Calculated properties

ordered Ca₂SiSe₀.₅S₃.₅ in Pm, no. 6
functional: PET-OMat-S (machine-learned potential)
frequency of the highest optical mode at Γ in the computed cell: 522.4 cm^-1
alloy formation enthalpy from the Ama2 parent compounds Ca₂SiS₄ and Ca₂SiSe₄: 11.49 meV atom⁻¹

Sr2MnCdO2Se2 in Cm, on the lattice of Sr2MnZnO2Se2
functional: DFT-PBEsol
frequency of the highest optical mode at Γ in the computed cell: 616.9 cm^-1
largest on-site spin moment: 3.497 μB

CsRbLiRhBr₆ in P3m1, no. 156
functional: DFT-r2SCAN
frequency of the highest optical mode at Γ in the computed cell: 285.9 cm^-1
alloy formation enthalpy from the P3̄m1 parent compounds Rb₂LiRhBr₆ and Cs₂LiRhBr₆: 0.945 meV atom⁻¹

MnReGa₂Si₂ in Imma, no. 74
functional: DFT-r2SCAN
frequency of the highest optical mode at Γ in the computed cell: 451.1 cm^-1
alloy formation enthalpy from the P4/nmm parent compounds ReGaSi and MnGaSi: 24.01 meV atom⁻¹

ordered Ga₂Si₀.₅Ge₁.₅O₇ in R3̄m, no. 166
functional: DFT-r2SCAN
frequency of the highest optical mode at Γ in the computed cell: 995.5 cm^-1

MgCd2SeTe2 in Imm2
functional: DFT-r2SCAN
frequency of the highest optical mode at Γ in the computed cell: 265.5 cm^-1

Rb₂NbSeBr₄Cl in I4mm, no. 107
functional: r²SCAN+D3(BJ)-ATM
frequency of the highest optical mode at Γ in the computed cell: 347.2 cm^-1
alloy formation enthalpy from the I4mm parent compounds Rb₂NbSeCl₅ and Rb₂NbSeBr₅: 6.676 meV atom⁻¹

BaNbNO2 in P4mm
functional: DFT-PBEsol
frequency of the highest optical mode at Γ in the computed cell: 905.8 cm^-1

Ti₂AlN in C2/m, no. 12
functional: SevenNet-0 (machine-learned potential)
frequency of the highest optical mode at Γ in the computed cell: 547.1 cm^-1

SbSF in Pnma, no. 62
functional: rVV10
frequency of the highest optical mode at Γ in the computed cell: 328.7 cm^-1

Na₂LiVS₂Se₂ in P2, no. 3
functional: DFT-r2SCAN
frequency of the highest optical mode at Γ in the computed cell: 502.2 cm^-1
alloy formation enthalpy from the Cmm2 parent compounds Li₃VS₂Se₂ and Na₃VS₂Se₂: -3.558 meV atom⁻¹

SnSi₂Ge₄C in Pm, no. 6
functional: GFN1-xTB (tight binding)
frequency of the highest optical mode at Γ in the computed cell: 506.0 cm^-1
alloy formation enthalpy from the Pm parent compounds SnSi₆C and SnGe₆C: 47.08 meV atom⁻¹

GaAlInBP₄ in Pm, no. 6
functional: DFT-HSE06
frequency of the highest optical mode at Γ in the computed cell: 686.8 cm^-1
alloy formation enthalpy from the Pm parent compounds GaAl₂BP₄ and GaIn₂BP₄: -7.966 meV atom⁻¹

Ca3Bi2 in P-3m1
functional: PBEsol+D3(BJ)
frequency of the highest optical mode at Γ in the computed cell: 184.2 cm^-1

BaAu₂AlGe in F222, no. 22
functional: PET-OMat-S (machine-learned potential)
frequency of the highest optical mode at Γ in the computed cell: 216.5 cm^-1

Rh₃NiAl₂ in P4/mmm, no. 123
functional: MACE-MPA-0 (machine-learned potential)
frequency of the highest optical mode at Γ in the computed cell: 324.2 cm^-1

Bi₂O₂S (bismuth oxysulphide) in Fmmm, no. 69
functional: DFT-PBEsol
remark: doubtful: it relaxed to a cell whose proportions differ from the given one's by over 8%
frequency of the highest optical mode at Γ in the computed cell: 498.3 cm^-1

KLi2Bi in Pmmn
functional: PBEsol+SOC
remark: doubtful: differences from other cells or methods may come from unequal k-meshes, smearings or other settings
frequency of the highest optical mode at Γ in the computed cell: 365.6 cm^-1

YHfSb in I4/mmm
functional: SevenNet-0 (machine-learned potential)
frequency of the highest optical mode at Γ in the computed cell: 158.5 cm^-1

Al₃InNP₂As in Pm, no. 6
functional: DFT-PBEsol
frequency of the highest optical mode at Γ in the computed cell: 594.3 cm^-1
alloy formation enthalpy from the Pm parent compounds Al₄NP₂As and In₄NP₂As: 22.68 meV atom⁻¹

Lu₃Bi₂SbO₆ in C2/m, no. 12
functional: DFT-PBEsol
frequency of the highest optical mode at Γ in the computed cell: 558.0 cm^-1
alloy formation enthalpy from the R3̄m parent compounds LuBiO₂ and LuSbO₂: 0.949 meV atom⁻¹

Li3RhO4 in Cmmm, +2% biaxial strain in the (010) plane
functional: DFT-HSE06
frequency of the highest optical mode at Γ in the computed cell: 722.7 cm^-1
largest on-site spin moment: 0.991 μB
ΔE vs. the undeformed cell: 3.453 meV atom⁻¹
mean biaxial stress (tension positive): 3.055 GPa

Rb₂InBiBr₅Cl in P1, no. 1
functional: CAM-B3LYP
frequency of the highest optical mode at Γ in the computed cell: 186.7 cm^-1
alloy formation enthalpy from the R3 parent compounds Rb₂InBiCl₆ and Rb₂InBiBr₆: 0.195 meV atom⁻¹

InTe in Cm
functional: HSE06+D3
frequency of the highest optical mode at Γ in the computed cell: 207.0 cm^-1

ZrTiClF₅ in I4mm, no. 107
functional: DFT-r2SCAN
remark: not the ground state
frequency of the highest optical mode at Γ in the computed cell: 539.1 cm^-1
largest on-site spin moment: 1.378 μB

MoBr₃ (molybdenum(III) bromide) in C2/m, no. 12, at the lattice parameters of MoCl₃
functional: r²SCAN+rVV10
frequency of the highest optical mode at Γ in the computed cell: 324.1 cm^-1
largest on-site spin moment: 1.740 μB

MgPd2Al in P4/mmm
functional: PET-OMat-S (machine-learned potential)
frequency of the highest optical mode at Γ in the computed cell: 297.9 cm^-1

CdHgZn4Se2Te4 in C2
functional: DFT-HSE06
frequency of the highest optical mode at Γ in the computed cell: 196.2 cm^-1
alloy formation enthalpy from the Imm2 parent compounds HgZn₂SeTe₂ and CdZn₂SeTe₂: 0.045 meV atom⁻¹

La₃Tl₃S₃TeSe₂ in Cm, no. 8
functional: DFT-HSE06
frequency of the highest optical mode at Γ in the computed cell: 224.5 cm^-1
alloy formation enthalpy from the R3m parent compounds LaTlSSe and LaTlSTe: 2.601 meV atom⁻¹

pyrite-type cobalt phosphosulphide
functional: DFT-PBEsol
frequency of the highest optical mode at Γ in the computed cell: 470.9 cm^-1

Hf₃SSe₅ in P31m, no. 157
functional: HSE06+D3
frequency of the highest optical mode at Γ in the computed cell: 297.1 cm^-1

3C-germanium carbide
functional: DFT-PBEsol
frequency of the highest optical mode at Γ in the computed cell: 661.9 cm^-1